{"formula": "Mo(110) with one threefold-site O atom per two top-layer Mo atoms (2×1 periodicity)", "case": "C atom (in C8H10O2Ru; bonded to 2 H, C and Ru; one of 2 alike) of reacted tricarbonyl(2,3-dimethylbutadiene)ruthenium (split into C8H10O2Ru (on Mo and O) and CO (on Mo)), adsorbate coverage of 0.89 per nm²", "xc": "RPBE ΔSCF on r2SCAN+rVV10 geometries", "remark": "its lab check passed, but had no case like this; other products may be lower", "C 1s binding energy (referenced to the Fermi level, calibrated to one measured line) [eV]": 283.89}
{"formula": "hydroxylated α-cristobalite SiO2(101) (single silanols, 4.9 OH/nm²)", "case": "C atom (in C9H27N3Sn; bonded to 3 H and N; one of 6 alike) of reacted Sn(iPr)(NMe2)3 (turned into C9H27N3Sn (with H2 from the slab, on O)), adsorbate coverage of 0.61 per nm²", "xc": "r2SCAN ΔSCF on r2SCAN+rVV10 geometries", "remark": "its lab check passed, but had no case like this; other products may be lower", "C 1s XPS binding energy referred to the vacuum level of the surface before adsorption and calibrated to a single measured peak [eV]": 291.79}
{"formula": "bare CoSi2(111), ending in a Si-Co-Si trilayer", "case": "C atom (in C6H18N3Sn; bonded to 3 H and N; one of 6 alike) of reacted Sn(NMe2)4 (split into C6H18N3Sn (on Co and Si) and C2H6N (on Si)), coverage 0.91 per nm²", "xc": "RPBE ΔSCF on r2SCAN+rVV10 geometries", "remark": "its lab check passed, but had no case like this; other products may be lower", "C 1s binding energy (referenced to the Fermi level, calibrated to one measured line) [eV]": 285.56}
{"formula": "clean NiAl(110) surface", "case": "C atom (bonded to 3 H and C; one of 2 alike) of intact adsorbed HNEt2, adsorbate coverage of 1.08 per nm²", "xc": "PBEsol ΔSCF on r2SCAN+rVV10 geometries", "remark": "its lab check passed, but had no case like this; the hole is probably overscreened in this small cell", "C 1s binding energy (referenced to the Fermi level, calibrated to one measured line) [eV]": 285.17}
{"formula": "bare C54-phase TiSi2(001)", "case": "C atom (in C2H6N; bonded to 3 H and N; one of 2 alike) of reacted Ta(NMe2)5 (split into C8H24N4Ta (on Si and Ti) and C2H6N (on Ti)), adsorbate coverage of 0.64 per nm²", "xc": "PBEsol ΔSCF on r2SCAN+rVV10 geometries", "remark": "its lab check passed, but had no case like this; the thin slab distorts; the surface is metastable, as it has a lower form; other products may be lower", "C 1s binding energy (referenced to the Fermi level, calibrated to one measured line) [eV]": 285.44}
{"formula": "Si(100)-(2×1), with one H on each dimer atom", "case": "C atom (in C6H18N3Sn; bonded to 3 H and N; one of 6 alike) of reacted Sn(NMe2)4 (split into C6H18N3Sn (on Si) and C2H6N (on Si)), coverage 0.85 per nm²", "xc": "r2SCAN ΔSCF on r2SCAN+rVV10 geometries", "remark": "its lab check passed, but had no case like this; other products may be lower", "C 1s XPS binding energy referred to the vacuum level of the surface before adsorption and calibrated to a single measured peak [eV]": 290.07}
{"formula": "amorphous HfO2 surface with OH at an areal density of 6.7 nm⁻²", "case": "C atom (bonded to 2 C and N) of intact adsorbed aniline, adsorbate coverage of 0.84 per nm²", "xc": "HSE06 ΔSCF on r2SCAN+rVV10 geometries", "remark": "its lab check passed, but had no case like this; one small patch, and a learned potential made the glass", "C 1s XPS binding energy referred to the vacuum level of the surface before adsorption and calibrated to a single measured peak [eV]": 290.64}
{"formula": "Ru(0001) slab with an ordered (2×2) overlayer of O adatoms in threefold hcp positions (¼ monolayer)", "case": "C atom (in C2H6Al; bonded to 3 H and Al, and to Ru of the surface) of reacted AlMe3 (split into C2H6Al (on O and Ru) and CH3 (on Ru)), adsorbate coverage of 0.99 per nm²", "xc": "PBEsol ΔSCF on r2SCAN+rVV10 geometries", "remark": "its lab check passed, but had no case like this; other products may be lower", "C 1s binding energy (referenced to the Fermi level, calibrated to one measured line) [eV]": 283.43}
{"formula": "InGaZnO4 (amorphous, bare surface)", "case": "C atom (bonded to 3 H and N; one of 10 alike) of intact adsorbed Ta(NMe2)5, adsorbate coverage of 0.86 per nm²", "xc": "PBEsol ΔSCF on r2SCAN+rVV10 geometries", "remark": "its lab check passed, but had no case like this; one small patch, and a learned potential made the glass; partly dissociated, with a bond stretched by over 18%; at best metastable, as a reacted form is lower; a bond of the surface opens", "C 1s XPS binding energy referred to the vacuum level of the surface before adsorption and calibrated to a single measured peak [eV]": 291.13}
{"formula": "clean RuAl(110) surface", "case": "C atom (bonded to H, 2 C and Ru; one of 4 alike) of intact adsorbed (benzene)(1,3-cyclohexadiene)ruthenium, adsorbate coverage of 1.00 per nm²", "xc": "r2SCAN ΔSCF on r2SCAN+rVV10 geometries", "remark": "its lab check passed, but had no case like this; partly dissociated, with a bond stretched by over 18%; at best metastable, as a reacted form is lower", "C 1s binding energy (referenced to the Fermi level, calibrated to one measured line) [eV]": 284.35}
{"formula": "bare TiN(100)", "case": "C atom (bonded to H and 2 C, and to Ti of the surface; one of 2 alike) of intact adsorbed benzaldehyde, coverage 0.86 per nm²", "xc": "RPBE ΔSCF on r2SCAN+rVV10 geometries", "remark": "its lab check passed, but had no case like this", "C 1s binding energy (referenced to the Fermi level, calibrated to one measured line) [eV]": 284.10}
{"formula": "p(2×2)-O/Ir(111) (0.25 ML, fcc hollow)", "case": "C atom (bonded to H and 2 C, and to Ir of the surface; C-C 1.49 to 1.54 Å, C-surface Ir 2.10 Å) of intact adsorbed pyrrole, adsorbate coverage of 0.98 per nm²", "xc": "r2SCAN ΔSCF on r2SCAN+rVV10 geometries", "remark": "its lab check passed, but had no case like this; a bond of the surface opens", "C 1s binding energy (referenced to the Fermi level, calibrated to one measured line) [eV]": 283.61}